Computed values

| Compound | System | Theory | Remark | Result |
|---|---|---|---|---|
| reaction Ir(C2H4)(Cp)* → Ir(C2H4)* + (Cp)* on Si-terminated IrSi(011) (axes b < a < c) | - | optB88-vdW//rev-vdW-DF2 | the same calculation in rev-vdW-DF2 missed its lab check | transition-state energy relative to the adsorbed reactant 0.24 eV |
| amorphous In-Zn oxide (In:Zn = 1:3) | O atom (bonded to 1 In and 3 Zn; 2.74 Å from the defect) at interstitial H (charge -1; as H on metal; nearest metals Zn at 1.6 Å, Zn at 1.9 Å, In at 2.7 Å, Zn at 2.9 Å and Zn at 2.9 Å) | HSE06 on r²SCAN geometries | such values missed their lab check; a learned potential made the glass; usually not the lowest form at this charge; includes a lasting rearrangement of the glass | C_Q(¹⁷O) -2.95 MHz |
| butanal adsorbed on Si(100)-(2×1), with one Cl on each dimer atom | coverage 0.85 × 10¹⁴ cm⁻², molecular state | r²SCAN+rVV10 | at best metastable, as a reacted form is lower in r2SCAN+rVV10 | minimum nonbonded O(ads)···Cl(surf) distance 3.12 Å |
| SiCl₄ on anatase TiO₂(101) after fluorination to 5.2 terminal and 5.2 bridging F per nm² | coverage 0.86 × 10¹⁴ cm⁻², molecular state | r²SCAN+rVV10 | not checked against measurements | energy of adsorption, negative when adsorption is favorable -0.36 eV |